First-principles data

Q: What does RPBE on rescaled rev-vdW-DF2 geometries give for one palladium atom incorporated on the tungsten sublattice of tetragonal WSi2 at 3.1 Å below the silicon-terminated (112) face (remark: the same calculation in rev-vdW-DF2 missed its lab check on pure metals)?
A: The substitution energy (Pd taken from solid Pd, W returned to solid W) is 0.71 eV and the segregation energy (from the like site 5.1 Å deep, negative if this site is favored) is -0.52 eV.

Task: estimate the RPBE on rescaled rev-vdW-DF2 geometries result for the Rh_Co defect 4.1 Å beneath the Al/Co-terminated (110) surface of CoAl (remark: the same calculation in rev-vdW-DF2 missed its lab check on pure metals).
Answer: substitution energy (Rh taken from solid Rh, Co returned to ferromagnetic solid Co) -0.83 eV

Q: What does r2SCAN+rVV10 on rescaled rev-vdW-DF2 geometries give for one zinc atom incorporated substitutionally on the titanium sublattice 1.3 Å beneath the C49-TiSi2(021) surface terminated by silicon (axes a < c < b, Zn relaxes off the site) (remark: the same calculation in rev-vdW-DF2 missed its lab check on pure metals; the real surface would probably be partly covered by its own adatoms)?
A: The substitution energy (Zn taken from solid Zn, Ti returned to solid Ti) is 2.65 eV.

Task: estimate the RPBE on rescaled rev-vdW-DF2 geometries result for substitutional Ta at a lattice site 4.0 Å below the ferromagnetic Ni(111) surface (remark: the same calculation in rev-vdW-DF2 missed its lab check on pure metals).
Answer: substitution energy (Ta taken from solid Ta, Ni returned to ferromagnetic solid Ni) -0.87 eV

Task: estimate the r2SCAN+rVV10 on rescaled rev-vdW-DF2 geometries result for a single Zr-for-Mo substitution 4.6 Å deep in the Mo/Si-terminated (110) slab of tetragonal MoSi2 (remark: the same calculation in rev-vdW-DF2 missed its lab check on pure metals).
Answer: substitution energy (Zr taken from solid Zr, Mo returned to solid Mo) 1.23 eV

Task: estimate the BEEF-vdW on rescaled rev-vdW-DF2 geometries result for Ta on one N site 0.8 Å below the N-terminated ε-TaN(10-11) surface (Ta relaxes off the site) (remark: the same calculation in rev-vdW-DF2 missed its lab check on pure metals).
Answer: substitution energy (Ta taken from solid Ta, N returned to gaseous NH3 minus 3/2 H2) 2.94 eV

Q: What does RPBE on rescaled rev-vdW-DF2 geometries give for Hf in place of one Zr atom 4.6 Å below the Si-terminated ZrSi2(021) surface (axes c < a < b) (remark: the same calculation in rev-vdW-DF2 missed its lab check on pure metals)?
A: The substitution energy (Hf taken from solid Hf, Zr returned to solid Zr) is 0.27 eV.

Task: estimate the r2SCAN+rVV10 on rescaled rev-vdW-DF2 geometries result for antimony replacing one silicon atom in the outermost layer of the (210) surface of TiSi terminated by silicon and titanium (axes b < c < a) (remark: the same calculation in rev-vdW-DF2 missed its lab check on pure metals).
Answer: substitution energy (Sb taken from gaseous SbH3 minus 3/2 H2, Si returned to solid Si) -1.90 eV and segregation energy (from the like site 5.0 Å deep, negative if this site is favored) -2.44 eV

Task: estimate the RPBE on rescaled rev-vdW-DF2 geometries result for Nb in place of one Co atom in the top plane of the Co/Si-terminated CoSi2(110) surface (remark: the same calculation in rev-vdW-DF2 missed its lab check on pure metals).
Answer: substitution energy (Nb taken from solid Nb, Co returned to ferromagnetic solid Co) 1.03 eV

Q: What does BEEF-vdW on rescaled rev-vdW-DF2 geometries give for the Ru(10-10) slab with a single Zr-for-Ru substitution at 0.7 Å depth (remark: the same calculation in rev-vdW-DF2 missed its lab check on pure metals)?
A: The substitution energy (Zr taken from solid Zr, Ru returned to solid Ru) is -1.36 eV and the segregation energy (from the like site 4.6 Å deep, negative if this site is favored) is -0.87 eV.

Q: What does r2SCAN+rVV10 on rescaled rev-vdW-DF2 geometries give for a single Mg_Rh defect on a site 4.5 Å under the stepped (211) surface of Rh (remark: the same calculation in rev-vdW-DF2 missed its lab check on pure metals; the slab may have a lower magnetic state)?
A: The substitution energy (Mg taken from solid Mg, Rh returned to solid Rh) is -0.59 eV.

Q: What does DFT (r2SCAN) give for substitutional vanadium on an tungsten site in a-Ni55W45 (mean over sites) (remark: not checked against measurements; a learned potential made the glass; only 1 site gave a value)?
A: The substitution energy (against bulk V and bulk W) is -0.34 eV.